DFT results

crystal	symmetry	case	theory	ionization potential [eV]
vanadium niobium oxide VNbO4	#13	(001) surface plane, 5.0 Å slab	hybrid DFT (HSE06)	6.20
PbVO3Cl (001) surface	#62	7.1 Å slab	r²SCAN+rVV10	7.63
CaBiO2Cl (010) surface	#11	4.1 Å slab	DFT (PBEsol)	6.15
CaCuAs	P-6m2	(11-20) surface, 4.1 Å film	DFT (PBEsol)	3.40